Within DFT (r2SCAN), the (010) surface of VAs (Cmcm) is found to have a surface energy γ of 1.33 J/m2.